First-principles data

| compound | symmetry | functional | result |
|---|---|---|---|
| tetragonal Sc2RuPt | P4/mmm | PET-OMAD-S (machine-learned potential) | cell volume per atom 16.5 Å³ per atom |
| tetragonal Ti3Nb2Au | P4/mmm | BEEF-vdW | density of states within about 0.2 eV of the Fermi energy 1.416 states/eV per atom |
| orthorhombic ZnCd3S2Te2 | Fmm2 | PET-OMAD-S (machine-learned potential) | G_Hill 17.40 GPa; Young's modulus (Voigt–Reuss–Hill average) 46.87 GPa; Voigt-Reuss-Hill Poisson ratio ν_VRH 0.347; longitudinal wave speed c_L in a polycrystal 3.698 km s⁻¹; isotropic aggregate V_S 1.791 km s⁻¹; Debye temperature from elastic wave velocities 198.2 K |
| AlZr | P4/nmm | LAK | cell volume per atom 20.0 Å³ per atom |